Computed values

Crystal	Case	Method	Remark	Electric quadrupole interaction constant C_Q(⁶⁷Zn) [MHz]
a-InGaZnO4 at a low density of 5.24 g/cm³	Zn atom (bonded to 4 O at 1.89 to 2.27 Å), defect-free, melt-quenched sample 7	LAK on r2SCAN geometries	such values missed their lab check; a learned potential made the glass	36.8